Computed values

Co3Pd3Ni in R3m, #160, (11-20) face, 3.9 Å film by PET-OMat-S (machine-learned potential) → surface formation energy 1.8 J m⁻²
Sr3Pd2As3 in Cmcm, #63, (1 1 0) face, 8.1 Å film by DFT (r2SCAN) → surface formation energy 1.0 J m⁻²